Calculations on a Ga atom (bonded to 4 O; 3.42 Å from the defect) at an O vacancy (charge 0; the missing O was bonded to 3 Ga; nearest metals Ga at 1.5 Å, Ga at 1.6 Å, Ga at 2.3 Å, Ga at 3.4 Å and Ga at 3.4 Å) in non-crystalline Ga-Zn oxide of metal composition Ga:Zn = 5:1 with LAK on r2SCAN geometries (remark: such values missed their lab check; a learned potential made the glass) yield a C_Q (e²qQ/h) of ⁷¹Ga of 16.5 MHz.
With rev-vdW-DF2, we obtain for SiH₂Cl on the Ni-terminated (100) surface of δ-Ni₂Si (axes b < a < c) bearing 5.7 CO species per nm² (slab area 1.05 × 10⁻¹⁴ cm² per cell) (remark: this method missed its lab check on clean surfaces; the layer rearranges into a higher form than its reference, and a lower one may exist) a formation energy (gas-phase references: SiH₄, HCl, H₂) of -1.98 eV and an adsorption energy penalty vs. the clean surface (positive = weaker binding) of 0.72 eV.